DFT results

CH3OH* → CH2OH* + H* on Ir(211) precovered with 1.8 CH2CHCH2/nm², A = 1.09 nm² by r2SCAN+rVV10//rev-vdW-DF2 (remark: the same calculation in rev-vdW-DF2 missed its lab check on clean surfaces' barriers) -> activation barrier from the adsorbed reactant 0.45 eV, reverse activation barrier from the separately adsorbed products 1.36 eV, energy of the transition state less that on the clean surface, both relative to the gas 0.28 eV
formation of SiCl3* and Cl* from SiCl4* on the Co/Si-terminated CoSi(100) slab with Co preadsorbed at an areal density of 20.5 nm⁻², A = 1.17 nm² by RPBE//rev-vdW-DF2 (remark: further bonds break past the saddle; the reactant is unbound in this method, so this means little) -> activation barrier from the adsorbed reactant 0.57 eV
the reaction Ni(iPr-amd)2* → Ni(iPr-amd)* + iPr-amd* on Ni/Si-terminated NiSi(111) precovered with 1.3 N(CH3)2 per nm², 1.54 nm² cell, iPr-amd: N,N'-diisopropylacetamidinate by RPBE//rev-vdW-DF2 (remark: the layer rearranges into a higher form than its reference, and a lower one may exist; the surface itself rearranges; DFT didn't follow the whole path; the reactant is unbound in this method, so this means little) -> activation barrier from the adsorbed reactant 0.56 eV
reaction SiH2I2* → SiHI2* + H* on Ru/Si-terminated CsCl-type RuSi(110) precovered with 5.1 I per nm², A = 0.97 nm² by r2SCAN+rVV10//rev-vdW-DF2 (remark: the same calculation in rev-vdW-DF2 missed its lab check on clean surfaces' barriers) -> activation barrier from the adsorbed reactant 0.60 eV, energy of the transition state relative to the gas-phase reactant 0.02 eV
decomposition of surface-bound CCHCH2CHCCHCO to surface-bound CCHCH2CHCCHC and oxygen adatom on Pt(111) by RPBE//rev-vdW-DF2 -> activation barrier from the adsorbed reactant 3.00 eV
reaction Rh(acac)(cod)* → Rh(cyclo[CCH2CH2CHCHCH2CH2CH])(acac)* + H* on Rh(211) precovered with 7.3 CO per nm², 1.78 nm² cell, acac: acetylacetonate, cod: 1,5-cyclooctadiene by r2SCAN+rVV10//rev-vdW-DF2 (remark: the same calculation in rev-vdW-DF2 missed its lab check on clean surfaces' barriers; the slab's lower magnetic state isn't used) -> activation barrier from the adsorbed reactant 0.72 eV, energy of the transition state relative to the gas-phase reactant -1.95 eV, energy of the transition state less that on the clean surface, both relative to the gas 2.01 eV
reaction Mo(CH2CHCH2)Cp(CO)2* → Mo(CH2CHCH2)(CO)2* + (Cp)* on Mo(321) precovered with 10.8 H per nm², A = 1.67 nm² by r2SCAN+rVV10//rev-vdW-DF2 (remark: the same calculation in rev-vdW-DF2 missed its lab check on clean surfaces' barriers; an adsorbate's ring lies on the surface, and has nearly left its metal; the barrier may be too high, as the path starts above the reactants' lowest state) -> activation barrier from the adsorbed reactant 0.49 eV
reaction Zr(CH3CH(CH2)CH3)CpCl2* → Zr(CH3C(CH2)CH3)CpCl2* + H* on Al-terminated D023-ZrAl3(110) by rev-vdW-DF2 (remark: this method missed its lab check; the barrier may be too low, as DFT didn't follow the whole path) -> activation barrier from the adsorbed reactant 0.49 eV
splitting of chemisorbed Al(CH3)2Cl into adsorbed Al(CH3)2 and a chlorine adatom on Al-terminated Ni2Al3(10-11) by optB88-vdW//rev-vdW-DF2 (remark: the same calculation in rev-vdW-DF2 missed its lab check) -> activation barrier from the adsorbed reactant 0.28 eV, energy of the transition state relative to the gas-phase reactant -1.48 eV
the reaction SiH2OH* → SiHOH* + H* on Ru(10-11) by optB88-vdW//rev-vdW-DF2 (remark: the same calculation in rev-vdW-DF2 missed its lab check) -> activation barrier from the adsorbed reactant 0.01 eV
CHCHC(ads) → CHC(ads) + CH(ads) on HfSi(210) (Si termination, cell axes b < c < a) by RPBE//rev-vdW-DF2 -> activation barrier from the adsorbed reactant 1.62 eV
reaction SiCl* → Cl* + Si* on Si-terminated NbSi2(10-12) precovered with 3.9 N per nm², A = 1.53 nm² by rev-vdW-DF2 (remark: this method missed its lab check on clean surfaces' barriers; the surface itself rearranges; the layer has a lower arrangement that the search missed; the search may have missed a lower arrangement of the layer) -> activation barrier from the adsorbed reactant 0.41 eV
the reaction RuCp2* → Ru(cyclo[CCHCHCHCH])(Cp)* + H* on Al-terminated RuAl(100) precovered with 3.1 CH3CH(CH2)CH3 per nm², 1.61 nm² cell by rev-vdW-DF2 (remark: this method missed its lab check on clean surfaces' barriers; the saddle has no imaginary mode on a rigid slab) -> activation barrier from the adsorbed reactant 1.32 eV, energy of the transition state relative to the gas-phase reactant 0.69 eV, energy of the transition state less that on the clean surface, both relative to the gas 0.26 eV
the reaction AlCpI2* → AlCpI* + I* on Al-terminated NiAl(100) by optB88-vdW//rev-vdW-DF2 (remark: the same calculation in rev-vdW-DF2 missed its lab check; an adsorbate's ring lies on the surface, and has nearly left its metal) -> activation barrier from the adsorbed reactant 0.11 eV
decomposition step of surface-bound cyclic C(CH2CH3)(SiI3)CHCHCHCH to cyclic C(CH2CH3)(SiI2)CHCHCHCH plus adsorbed I on Co/Si-terminated CoSi2(110) by optB88-vdW//rev-vdW-DF2 (remark: the same calculation in rev-vdW-DF2 missed its lab check; further bonds break past the saddle) -> activation barrier from the adsorbed reactant 0.33 eV, energy of the transition state relative to the gas-phase reactant -1.01 eV
the reaction HfHCpCl* → HfH(Cp)* + Cl* on Hf/N-terminated HfN(100) by rev-vdW-DF2 (remark: this method missed its lab check) -> activation barrier from the adsorbed reactant 0.91 eV
the reaction CH3I* → CH3* + I* on Si-terminated Mo5Si3(110) by RPBE//rev-vdW-DF2 -> activation barrier from the adsorbed reactant 0.76 eV, energy of the transition state relative to the gas-phase reactant 0.63 eV